According to rev-vdW-DF2, In3GaTeSe3 [Pm] (Pm order with 33% unlike pairs) has a total energy minus that of the Pm configuration in which 39% of pairs are unlike of -1.899 meV atom⁻¹.